First-principles data

At the HSE06 level, Y₄BaSi₅O₁₇ (P2₁/m) shows a theoretical direct gap Eg^dir of 6.68 eV, a ρ of 4.16 g cm⁻³ and an energy relative to the most stable decomposition products of 0 meV/atom.

According to HSE06, SrLa₂O₄ (strontium lanthanum oxide) (Fd-3m) has a theoretical direct gap Eg^dir of 5.16 eV, a ρ of 5.23 g cm⁻³ and an energy relative to the most stable decomposition products of 61 meV/atom.

According to HSE06, MgBe₂O₃ (magnesium beryllium oxide) (Imm2) has a theoretical direct gap Eg^dir of 6.88 eV, a ρ of 3.04 g cm⁻³ and an energy relative to the most stable decomposition products of 128 meV/atom.

According to r2SCAN, CaHgTi₂O₆ (calcium mercury titanium oxide) (P4₂/nmc) has a theoretical direct gap Eg^dir of 2.00 eV.

At the HSE06 level, Be₂CuBSe₄ (I-42m) shows a theoretical direct gap Eg^dir of 3.06 eV, a theoretical band gap in the presence of spin-orbit coupling of 2.96 eV, a ρ of 4.98 g cm⁻³ and an energy relative to the most stable decomposition products of 4 meV/atom.

According to HSE06, Ba₂ZnN₂ (barium zinc nitride) (I4/mmm) has a theoretical direct gap Eg^dir of 1.34 eV.

According to r2SCANh, GaGeSi₃As (P2₁2₁2₁) has a theoretical direct gap Eg^dir of 2.18 eV, a theoretical band gap in the presence of spin-orbit coupling of 1.77 eV, a ρ of 3.81 g cm⁻³ and an energy relative to the most stable decomposition products of 97 meV/atom.

At the HSE06 level, ordered NiW₀.₅Mo₀.₅Se₂Cl₂ (P-6m2) shows a theoretical direct gap Eg^dir of 1.50 eV.

According to HSE06, Ba₂Gd₂O₅ (barium gadolinium oxide) (P4mm) has a theoretical direct gap Eg^dir of 3.90 eV and a theoretical band gap in the presence of spin-orbit coupling of 3.79 eV.

At the HSE06 level, CO2-III (Cmce) shows a theoretical direct gap Eg^dir of 8.75 eV.

At the HSE06 level, NaTaO₂ (sodium tantalum oxide) (P6₃/mmc) shows a theoretical direct gap Eg^dir of 2.28 eV and a theoretical band gap in the presence of spin-orbit coupling of 2.20 eV.

At the HSE06 level, ZnPdIn₂Te₄ (zinc palladium indium telluride) (I-42m) shows a theoretical direct gap Eg^dir of 0.08 eV.

In experiments on InCuSe2 (I-42d), the band gap is 1.02 eV (chalcopyrite, approximate). According to HSE06, chalcopyrite InCuSe₂ (I-42d) has a theoretical direct gap Eg^dir of 0.75 eV.

According to r2SCAN, ordered MgSiAs₁.₅P₀.₅ (C2) has a theoretical direct gap Eg^dir of 1.53 eV.

According to r2SCAN0, Sr₃Lu₄O₉ (strontium lutetium oxide) (R32) has a theoretical direct gap Eg^dir of 5.74 eV, a ρ of 7.55 g cm⁻³ and an energy relative to the most stable decomposition products of 75 meV/atom.

At the r2SCANh level, Ag₃TaO₄ (silver tantalum oxide) (P4₁22) shows a theoretical direct gap Eg^dir of 2.31 eV, a theoretical band gap in the presence of spin-orbit coupling of 1.99 eV, a ρ of 8.43 g cm⁻³ and an energy relative to the most stable decomposition products of 48 meV/atom.

According to HSE06, Be₂GeO₄ (Pnma) has a theoretical direct gap Eg^dir of 6.14 eV.

According to HSE06, CuGaGeSiAsP3 (P1) has a theoretical direct gap Eg^dir of 1.62 eV, a theoretical band gap in the presence of spin-orbit coupling of 1.39 eV, a ρ of 4.25 g cm⁻³ and an energy relative to the most stable decomposition products of 12 meV/atom.

At the r2SCAN level, ordered Sr₀.₅Ca₀.₅O (R-3m) shows a theoretical direct gap Eg^dir of 4.13 eV.

At the HSEsol level, MgAl₄Te₇ (magnesium aluminum telluride) (P1) shows a theoretical direct gap Eg^dir of 2.08 eV, a theoretical band gap in the presence of spin-orbit coupling of 1.84 eV, a ρ of 4.57 g cm⁻³ and an energy relative to the most stable decomposition products of 33 meV/atom.

According to r2SCAN, Ba₃AlN₃ (barium aluminum nitride) (P-1) has a theoretical direct gap Eg^dir of 1.81 eV.

At the HSE06 level, Tl₃VO₄ (thallium vanadium oxide) (Imm2) shows a theoretical direct gap Eg^dir of 3.41 eV.

At the HSE06 level, SiClF₃ (R3m) shows a theoretical direct gap Eg^dir of 8.05 eV.

According to HSE06, SrMgBiH (strontium magnesium bismuth hydride) (P4/nmm) has a theoretical direct gap Eg^dir of 1.44 eV, a ρ of 5.54 g cm⁻³ and an energy relative to the most stable decomposition products of -9 meV/atom.

As measured, ScN (Fm-3m) has a smallest direct gap of 2.1 eV (rock-salt). According to HSE06, rock-salt ScN (Fm-3m) has a theoretical direct gap Eg^dir of 2.01 eV.

According to HSE06, VSnMgO₃F₃ (P2₁) has a theoretical direct gap Eg^dir of 3.12 eV.

At the HSE06 level, PdHfO₄ (palladium hafnium oxide) (Imma) shows a theoretical direct gap Eg^dir of 2.57 eV.

According to HSE06, CuBSe₂ (P-4m2) has a theoretical direct gap Eg^dir of 1.41 eV.

At the HSE06 level, CdCs₂GeSe₄ (C2/c) shows a theoretical direct gap Eg^dir of 1.97 eV.

At the HSE06 level, AlGaAuCuTe₄ (I-4) shows a theoretical direct gap Eg^dir of 0.72 eV.

At the HSE06 level, ScHS (P42mc) shows a theoretical direct gap Eg^dir of 2.49 eV.

At the HSE06 level, Tl₂La₄Ag₄Te₉ (thallium lanthanum silver telluride) (C2/m) shows a theoretical direct gap Eg^dir of 1.69 eV.